Computed values

crystal, space group, case, theory, remark, result
WC-type NNb, -, "(11-20) slab, 8.8 Å thick layer", PBE+rVV10L, -, density of states within about 0.2 eV of the Fermi energy 0.545 states/eV per atom
cubic MoRu, Pm-3m, "(110) slab, 6.6 Å thick layer", PBEsol, -, density of states within about 0.2 eV of the Fermi energy 1.569 states/eV per atom; spin polarisation in the vicinity of the Fermi level 11.37 %; max. atomic spin moment m_s 0.226 μ_B
CoNiAl2, P4/mmm, "(110) surface, 11.9 Å film", PBEsol, -, workfunction 4.9 eV
monoclinic GaIn₃P₄, Cm, "(010) slab, 6.1 Å thick layer", PBEsol, -, valence band maximum below the vacuum level 5.5 eV
trigonal CN₂Ti₃, P-3m1, "neutral C self-interstitial (Cᵢ), supercell size: 24 atoms, reference: pure elements", PBE, doubtful: it includes the strain energy of another functional's geometry, ΔE_f 6.2 eV
monoclinic Ge₅SiTa₃, C2, "(001) slab, 20.3 Å thick layer", CHGNet 0.3.0 (machine-learned potential), -, surface energy 0.7 J/m2
trigonal AlGa₅N₆, P31m, "(10-10) slab, 4.8 Å thick layer", r2SCAN, -, valence band maximum below the vacuum level 5.7 eV
monoclinic MoS₄Ta, Cm, -, PBE+D3(BJ), -, mean interlayer d-spacing 5.874 Å
SiC, Cm, "Sb substituting for Si (site 3 of 4), 1 in 16", r2SCAN, -, lattice constant a 11.46 Å; unit cell dimension b 3.112 Å; unit-cell edge length c 5.118 Å; mean distance between the dopant and its 4 nearest neighbours 2.180 Å; per-atom volume change ΔV/V_0 2.628 %
hexagonal F₆Na₂Th, P-62m, "(10-10) slab, 20.7 Å thick layer", r2SCAN, -, valence band maximum below the vacuum level 8.3 eV
monoclinic Al₂In₂OS₅, C2, "(100) slab, 13.6 Å thick layer", PBEsol, -, surface energy 0.5 J/m2
cubic CSi₂, Fd-3m, "(001) slab, 10.1 Å thick layer", r2SCAN, -, surface energy 0.6 J/m2
rhombohedral GaO₃Sc, R-3, -, PBEsol, -, atomic volume 11 Å^3/atom
orthorhombic OSn, Pmn2₁, "isolated sheet, 3-layer stack", PET-MAD-S 1.6+D3(BJ) (machine-learned potential), -, cleavage energy 0.3 J/m2
AsPS3, P21/c, "sheet, 4 layers", HSE06@PBE, -, valence band maximum below the vacuum level 6.2 eV
trigonal GaIn₂SeTe₂, P3m1, "Ga-site Ge (Ge_Ga), 1 out of 4", PBEsol, -, density of states within about 0.4 eV of the Fermi energy 0.416 states/eV per atom
CaMgRb2F6, Fm-3m, "neutral F vacancy, 30-atom cell", PBE, -, average outward displacement of the defect's nearest neighbors 0.024 Å; maximum host-atom displacement 0.042 Å
AsSbI6, R3, "sheet, 2 layers", HSE06@PBE, -, CBM depth below vacuum 3.7 eV
monoclinic AsGaInP, Cm, "neutral As monovacancy (V_As) (next to 3 Ga and 1 In), supercell of 36 atoms", PBE, -, average outward displacement of the defect's nearest neighbors -0.162 Å; maximum host-atom displacement 0.812 Å
Ir, -, "(001) slab, 21.1 Å thick layer", PBE, -, density of states within about 0.2 eV of the Fermi energy 0.974 states/eV per atom
triclinic Hf₂O₈TiV, P1, "neutral O monovacancy (v_O) (next to 2 Hf and 1 V), supercell of 36 atoms", PBE+U, -, total spin moment per cell 3 μ_B; max. atomic spin moment m_s 1.491 μ_B
CdMgMo2O8, P2, -, LDA, -, atomic volume 11 Å^3/atom
tetragonal C₅Hf₄Nb, I4/mmm, "(110) slab, 6.9 Å thick layer", r2SCAN, -, workfunction 3.7 eV
M'-YTaO4, P2/c, "neutral Ta vacancy, 24-atom cell, from the pure elements", SevenNet-0 (machine-learned potential), -, ΔE_f 17.1 eV